flat-constrained layered hexagonal GaN with 2.08% As substitution on the anion sublattice, unstrained Ga<sub>48</sub>N<sub>47</sub>As supercell
functional: r2SCAN+rVV10
remark: not checked against measurements
E − E<sub>wz</sub>: 492.3 meV per formula unit

Ca+Sn co-substituted rocksalt AlN (cation-site fractions: 16.7% Ca, 16.7% Sn), relaxed lattice parameters and positions (zero stress), one Al<sub>32</sub>Ca<sub>8</sub>Sn<sub>8</sub>N<sub>48</sub> SQS, no configurational averaging
functional: HSE06 on r2SCAN+rVV10 geometries
remark: the same calculation in r2SCAN+rVV10 missed its lab check
E − E<sub>wz</sub>: 354.5 meV per formula unit